Computed values

With PET-OMat-S (machine-learned potential), we obtain for CoPt2Ni (Pmmm) a K0 of 189 GPa.
With PET-OMat-S (machine-learned potential), we obtain for IrPtNi2GeSi3 (Pm) (superlattice period 1 + 1) a ΔHf of -0.53 eV/atom.
Calculations on Al4SbAsBi2 (P-4m2) (1 + 1 superlattice) with PBEsol yield a crystal density of 5.206 g cm⁻³, an average nearest-neighbor distance of 2.630 Å, an a-axis length of 4.339 Å, a unit cell dimension c of 12.24 Å, a mean interatomic distance between antimony and its 4 nearest neighbouring atoms of 2.668 Å and a mean interatomic distance between arsenic and its 4 nearest neighbouring atoms of 2.538 Å.
Calculations on an isolated sheet of molybdenum selenide MoSe2 (2L, parallel, top-layer Se over bottom-layer Mo) with HSE06@PBE (remark: doubtful) yield a valence band maximum below the vacuum level of 5.21 eV.
Calculations on the zirconium tin sulfide ZrSnS4 (P2/m) with PBE+D3(BJ) yield a ΔHf of -1.04 eV/atom.
Calculations on the zirconium palladium silicide ZrPdSi2 (Pmn21) with LAK (remark: doubtful: it includes the strain energy of another functional's geometry) yield a ΔHf of -0.49 eV/atom.
Calculations on the Ir-Ni-Cu compound IrNi2Cu3 (P3m1) with PBEsol yield a density of electronic states g(E) within roughly 0.4 eV on either side of the Fermi level of 1.025 states/eV per atom, a spin polarisation near the Fermi level of -23.08 % and a maximum local spin moment of 0.580 μ_B.
Calculations on an isolated sheet of AsSbSe2Te (bilayer, parallel stacking, Se over Se) with LDA (remark: doubtful) yield an EA of 4.95 eV.
Calculations on the zinc tin oxide ZnSnO2 (P4mm) (superlattice period 1 + 1) with LDA yield an orientationally averaged effective hole mass (harmonic average) of 0.999 m_0 and a frequency of the highest optical mode at Γ in the computed cell of 557.6 cm-1.
Calculations on GaBP2O8 (P-4) (1 + 1 superlattice) with PBEsol yield a ΔHf of -2.28 eV/atom.
With PET-OMAD-S (machine-learned potential), we obtain for BaPtAs (P63/mmc) a ΔHf of -0.94 eV/atom.
Calculations on NbWS3Te (P3m1) (superlattice period 1 + 1) with rev-vdW-DF2 (remark: doubtful) yield a density of electronic states g(E) within roughly 0.4 eV on either side of the Fermi level of 0.513 states/eV per atom.